First-principles data

With r2SCAN+rVV10//rev-vdW-DF2, we obtain for an adlayer of CN on Al/Cu-terminated η2-CuAl(001) (axes b < c < a) (1.23 nm² cell) (remark: not checked against measurements; lies above a mixture of thinner and denser layers in rev-vdW-DF2) a mean formation energy per adsorbate at 4.9 per nm², referenced to CH4(g), NH3(g) and H2(g) of 2.49 eV.

With optB88-vdW//rev-vdW-DF2, we obtain for an adsorbed layer of N(CH3)2 on Al-terminated Ni2Al3(10-11) (lateral cell area: 1.21 nm²) (remark: not checked against measurements; the surface itself rearranges; may be far too high, as forms that rebuild the surface were set aside) a mean formation energy per adsorbate at 6.6 per nm², referenced to CH4(g), NH3(g) and H2(g) of 1.62 eV.